DFT results

formula	symmetry	system	theory	remark	result
molybdenum mononitride	P6_3/mmc, #194	Mn_Mo (site 1 of 2), 1 in every 16 substituted	PBE	doubtful	energy of substitution 0.51 eV
Sr4Sb4BiP3	I4mm	-	LAK	doubtful: it includes the strain energy of another functional's geometry	mixing enthalpy with respect to P4/nmm SrSbP and P4/nmm SrSbBi 39.11 meV per atom
TiPtSiGe	Pmn21	(100) surface, 7.2 Å film	PBE	-	surface energy per unit area 1.49 J/m^2
wurtzite GaN	P63mc	(10-10) surface, 5.5 Å film	PBEsol	-	mean nearest-neighbour distance 1.845 Å; z_max − z_min of the slab's atomic positions 3.653 Å; minimum nearest-neighbour distance 1.819 Å
ordered InI0.5Cl0.5	-	sheet	vdW-DF-cx	-	electron affinity χ 2.89 eV
C4NbSi3	R3m, #160	-	r2SCAN	-	lattice constant a 3.139 Å; c lattice constant 31.80 Å
GeO8Si2Sn	C2, #5	-	PBEsol	-	εs 5.2
CoNiSi4	R-3m, #166	-	r2SCAN	doubtful: it includes the strain energy of another functional's geometry	ΔEf -0.43 eV atom⁻¹